[r2SCAN+rVV10] Y8InSb3Te4 (R-3m): nearest neighbours (Y–In) = 3.00 Å, nearest neighbours (Y–Sb) = 3.04 Å, nearest neighbours (Y–Te) = 3.13 Å
[r2SCAN+SOC] CdPt(PO4)2 (C2/m, monoclinic): r2SCAN gap with the coupling = 2.01 eV